Computed values

Task: estimate the DFT-r2SCAN result for orthorhombic Co₂NiSi₆ [Immm, #71].
Answer: E_form -0.43 eV atom⁻¹

Task: estimate the DFT-r2SCAN result for triclinic Mn₁₅Co₂₁Zn₂ [P-1, #2].
Answer: maximum local magnetic moment 3.19 μ_B, saturation magnetic polarisation Js 2.11 T, abs(P(EF)) 28 % and energy advantage of parallel spin alignment over the best alternative arrangement 14 meV per magnetic atom

Task: estimate the r2SCAN+U+rVV10 result for VO[BO2F(OH)] [P-1].
Answer: cell volume per atom 11.2 A^3/atom

Task: estimate the DFT-r2SCAN result for trigonal Ta₂Nb₂Ge₂C₃ [P-3m1, #164].
Answer: E_form -0.49 eV atom⁻¹

Task: estimate the r2SCAN+rVV10 result for a neutral Se vacancy in Y3InSe5 [P21/m].
Answer: net magnetic moment of the vacancy supercell relative to the pristine supercell 0.00 μ_B

Task: estimate the DFT-r2SCAN result for monoclinic V₉S₁₆ [C2/m, #12].
Answer: density ρ 2.89 g/cm³, decomposition energy (negative if stable) 43 meV atom⁻¹, E_coh per atom 4.66 eV atom⁻¹ and density of states at the Fermi level 0.25 per eV per atom

Q: What does DFT-r2SCAN give for tetragonal Ta₃Co₂Sb₂ [I4/mmm, #139]?
A: The maximum local magnetic moment is 1.56 μ_B, the saturation magnetic polarisation Js is 0.00 T, the abs(P(EF)) is 0.00 % and the energy advantage of parallel spin alignment over the best alternative arrangement is -22 meV per magnetic atom.

Q: What does DFT-r2SCAN give for orthorhombic Al₅Mo₇N₁₄ [C222₁, #20]?
A: The E_form is -0.94 eV atom⁻¹.